Simulation summary

- theta-Al2O3, Mg–Mg defect pair (Mg_{Al}–Mg_{Al}), charge +1, spin 3/2, on the Al site with 4 O at a mean 1.77 Å and the Al site with 6 O at a mean 1.93 Å, about C1 symmetry, nucleus: O with 1 Al at 1.88 Å and 2 Mg at 1.91 to 2.06 Å, with the most spin: HSE06 net p spin on the atom (in its PAW sphere) 0.679 electrons
- bare TiN(100), C atom (bonded to O and S, and to N of the surface) of intact adsorbed COS, coverage 0.86 per nm²: r²SCAN ΔSCF on r²SCAN+rVV10 geometries (remark: its lab check passed, but had no case like this) core-level C 1s binding energy (from the Fermi level, calibrated to one measured line) 286.93 eV
- 4H-SiC, Ge–H defect pair (Ge_{Si}–H_{i}), on the quasi-cubic site of Si, net spin 1 μB at charge 0 and 0 μB at charge -1: r²SCAN + one-dimensional multiphonon theory with HSE06 coupling (remark: one charge is never the lowest (negative U); the pair isn't bound at some charges; such values missed their lab check badly, and real capture can be far faster) direct multiphonon capture cross-section at 300 K (electron capture at charge 0) 4e-19 cm²
- clean Au(111), ordered monolayer of the carboxylic acid C8H8O2 (R-COOH → RCOO* + ½ H2, R = benzyl), 4.58 molecules per nm², 2 per cell: rev-vdW-DF2 (remark: without the herringbone reconstruction) mean number of bonds to the surface 2 per molecule, mean bond length from the molecule's O to the surface's Au 2.25 Å
- Ru (space group P63/mmc, hexagonal), random substitution of ruthenium by indium, 3.1 per 100 lattice sites, atoms at rest, averaged over directions: r²SCAN + Kubo-Greenwood on PBEsol geometries residual resistivity 21.2 μΩ cm, residual resistivity per defect concentration 6.8 μΩ cm per % of sites
- F_Se in free-standing monolayer 2H-WSe2 under 2% biaxial compressive strain: r²SCAN+rVV10 (remark: a lower bound, as the guest's own compounds aren't counted; not checked against measurements) formation energy when neutral (W-rich, with F from F2 gas) -1.52 eV, formation energy when neutral (Se-rich, with F from F2 gas) -0.73 eV
- rutile GeO2 (space group P42/mnm), Au on Ge's site, charge +1, atom: O with 2 Ge at 1.88 to 1.93 Å and 1 Au at 1.97 Å, 2.0 Å from the defect: HSE06 ΔSCF on r²SCAN geometries (remark: such values missed their lab check) core-level O 1s binding-energy shift (relative to the perfect crystal) 0.63 eV
- gaseous MgCp(SiMe3)⁻, doublet, anion of: (cyclopentadienyl)(trimethylsilyl)magnesium: ωB97X-D3(BJ) (remark: the ion is at best metastable) zero-point energy 5.278 eV
- BN (space group F-43m), recoiling N atom, bonded to 4 B, 184-atom cell at 0 K, kicked about 3° off [110], 33° from pointing at a bonded neighbour, on a line that passes 0.1 Å from the N atom 2.5 Å ahead: r²SCAN molecular dynamics (remark: not checked against measurements; from the kinematics of one head-on collision with a free atom) minimum Xe ion energy to give the threshold recoil (for any lasting damage) 81.5 eV, minimum electron energy to give the threshold recoil (for any lasting damage) 157 keV
- (2×1)-reconstructed Si(100) surface with each dimer atom capped by a single F, etch step (*Si)2(*SiF)SiF + CF2(g) → (*Si)(*SiF)SiF-CF2-*Si (CF2 inserting into the Si-Si back bond), 1.18 nm² cell: transition-state theory on r²SCAN+rVV10 (remark: this method missed its lab check on barriers; a barrierless path may exist; a lower path may exist) log10 of the rate of crossing the barrier in s⁻¹ (from the gas at 1 Torr, per free site, 25 °C) 1.7, log10 of the rate of crossing the barrier in s⁻¹ (from the gas at 1 Torr, per free site, 250 °C) 1.3, log10 of the rate of crossing the barrier in s⁻¹ (from the gas at 1 Torr, per free site, 600 °C) 1.2, log10 of the rate constant of crossing the barrier in s⁻¹ (from the adsorbed state, 25 °C) 7.6, log10 of the rate constant of crossing the barrier in s⁻¹ (from the adsorbed state, 250 °C) 9.0, log10 of the rate constant of crossing the barrier in s⁻¹ (from the adsorbed state, 600 °C) 9.8
- zinc blende GaN co-doped with 25% Zn and 25% Sn on the cation sites, stress-free, one quasi-random Ga24Zn12Sn12N48 cell: PBEsol (remark: not checked against measurements) energy relative to the wurtzite phase -0.6 meV per formula unit
- ZrHfO4 (space group Pc, monoclinic), La–Ti defect pair (La_{Zr}–Ti_{Hf}), polar orthorhombic phase, Hf and Zr in alternate (001) planes, charge -2, spin 1/2, about C1 symmetry, nucleus: Hf with 7 O at 2.05 to 2.27 Å, 3.56 Å from the atom with the most spin: HSE06 net spin on the atom (in its Voronoi cell) 0.001 electrons, net d spin on the atom (in its PAW sphere) 0.001 electrons